First-principles data

We ran r²SCAN+rVV10 on a W atom (bonded to 5 Cl, and to 3 Ru of the surface) of intact adsorbed WCl5 on uncovered (0001) face of ruthenium (at a coverage of 0.99/nm²) (remark: at best metastable, as a reacted form is lower) and found that its shortest W–Cl bond length is 2.34 angstrom, its maximum bond distance r$_{max}$(W–Cl) is 2.56 angstrom, its shortest adsorbate–surface W–Ru distance is 2.47 angstrom, its max. W-Ru bond length (adsorbate-substrate) is 2.86 angstrom and its vertical distance above the highest heavy atom of the adsorbate-free surface is 2.2 angstrom.